DFT results

Crystal	Case	Method	Result
fluorine–sodium neutral-atom pair in isolation	lowest electronic state found	scalar-relativistic r2SCAN	HOMO level at 0.35 Å separation -5.76 eV; HOMO level at 0.4 Å separation -4.88 eV; HOMO level at 0.45 Å separation -4.43 eV; HOMO level at 0.5 Å separation -4.19 eV; HOMO level at 0.6 Å separation -3.97 eV; HOMO level at 0.7 Å separation -3.87 eV
scandium–selenium neutral-atom pair in isolation	lowest electronic state found	scalar-relativistic r2SCAN	HOMO level at 1.2 Å separation -2.43 eV; HOMO level at 1.3 Å separation -3.20 eV; HOMO level at 1.4 Å separation -2.69 eV; HOMO level at 1.5 Å separation -3.89 eV; HOMO level at 1.6 Å separation -3.85 eV; HOMO level at 1.8 Å separation -3.98 eV
manganese–lutetium neutral-atom pair in isolation	lowest electronic state found	scalar-relativistic r2SCAN	HOMO level at 0.7 Å separation -5.33 eV; HOMO level at 0.8 Å separation -4.73 eV; HOMO level at 0.9 Å separation -4.24 eV; HOMO level at 1 Å separation -3.93 eV; HOMO level at 1.1 Å separation -3.71 eV; HOMO level at 1.2 Å separation -3.60 eV
an isolated pair of neutral Mo and Sb atoms	lowest electronic state found	scalar-relativistic r2SCAN	HOMO level at 0.8 Å separation -4.12 eV; HOMO level at 0.9 Å separation -4.22 eV; HOMO level at 1 Å separation -4.17 eV; HOMO level at 1.1 Å separation -4.05 eV; HOMO level at 1.2 Å separation -4.01 eV; HOMO level at 1.3 Å separation -4.00 eV